Simulation summary

InMnGe [P4/nmm] / GGA-PBEsol / compression modulus 92 GPa
Sc2Pd3Au4 [C2/m, No. 12] / PET-MAD-S 1.6 (machine-learned potential) / compression modulus 118 GPa
NiZn13 [C2/m] / MACE-MPA-0 (machine-learned potential) / compression modulus 77 GPa
NS2 [Im-3, No. 204] / r2SCAN+D3(BJ) / compression modulus 15 GPa